With optB88-vdW, we obtain for substitutional Cs on the Ba site in cubic BaNbO3 (sublattice concentration 1/8) (remark: doubtful: it includes the strain energy of another functional's geometry) a substitution energy of 2.01 eV.
Calculations on substitutional Sr on the Ti site (site 2 of 2) in D024 Pt3Ti (sublattice concentration 1/12) with r²SCAN yield a lattice parameter a of 5.584 Å, a lattice parameter c of 9.072 Å, an average nearest-neighbor distance at the 12-coordinate dopant site of 2.909 Å and a change in average atomic volume of 1.575 %.
Calculations on a (0 0 1) slab of Al2NiSr (space group No. 63) (thickness t = 10.7 Å) with r²SCAN yield a vacuum work function of 3.80 eV.
With r²SCAN+SOC, we obtain for the (001) surface of ScZrTe (space group P4/nmm) (7.9 Å film) a computed band gap of 0.00 eV.